DFT results

Within r2SCAN+rVV10, In(101) on Mg-ended MgB2(0001) (aluminium diboride structure) is found to have a work of separation of 1.63 J/m², a work of adhesion (at most twice the metal's surface energy) of 1.03 J/m², a contact angle of 0 degrees and a spacing of 2.64 Å. a Cu(111)/KLaTe2(0001) stack was studied in r2SCAN+rVV10 (remark: this method failed a lab check: work of separation), where its work of separation equals 0.32 J/m².